Compound  Case  Method  Remark  Outward kinetic energy left to the SiO once it has escaped (estimated after a recoil of 29.67 eV) [eV]
β-Si3N4 (10-10) slab, initially bare and then modified by exchanging 2 N for 3 O (6.0 per nm²)  recoil ejection of SiO3 from the surface, outward-normal kick to the whole SiO3 group incl. shared ligands, 1 Si-O and 3 O-Si bonds to the surface, Si 2.42 Å below the highest atom, 1.32 nm² cell, 0 K  r2SCAN molecular dynamics  not checked against measurements  0.40